Calculated properties

formula	symmetry	system	experimental value	functional	result
PaAs	Fm-3m	-	-	DFT (PBE)	net magnetic moment 0.00 μB per atom
tetragonal Be3Te2Cl2	No. 122	-	-	r²SCAN+rVV10	density 3.70 g/cm³; energy above competing phases 55 meV/atom; cohesive energy 3.70 eV/atom
wurtzite ZnTe	P63mc	(10-10) surface	ZnTe (cubic, F-43m): electron affinity 3.5 eV; ZnTe (phase not stated): ionisation energy 5.76 eV (photothreshold)	r²SCAN+rVV10	ionisation energy by the slab's functional 5.36 eV; electron affinity by the slab's functional 3.50 eV
SnS:Na ([Na] = 10^20.2 cm⁻³, growth temperature 700 °C, anion share 1)	-	-	-	HSE (33% exact exchange) defect energies in mass action	log10 of the holes per cm³ 20.21; log10 of the solubility per cm³ 20.22; supersaturation -0.00985 eV
monoclinic Tl2Ge2SiS5	No. 5	-	-	the learned potential PET-MAD, at its own relaxed structure and not DFT's	volume, as a learned potential alone relaxes it 27.55 Å³ per atom; formation energy, as a learned potential alone relaxes it -0.428 eV per atom; energy above rivals, as a learned potential alone relaxes it 133 meV per atom
trigonal yttrium oxysulfide	-	-	-	DFT (r2SCAN)	calculated least direct gap 3.76 eV
(0001)-oriented beta-zirconium nitride chloride surface	-	-	-	r²SCAN+D4	ionization potential 6.88 eV
low quartz (SiO2) incorporating an additional 1 O and 1 H (defect charge +1, geometry 447210)	-	-	-	PBEsol	energy from the start -0.26 eV